Within r²SCAN (VASP, relaxed), C in a void of the film (site 2, with 1 Ti and 2 Si as neighbours) at a contact of amorphous Ti0.33Si0.67 on Si, sample 2 is found to have a segregation energy relative to the bulk of -1.01 eV, a shift in the Schottky barrier for electrons of -0.102 eV and a change in volume relative to the undoped structure of -3.67 Å³.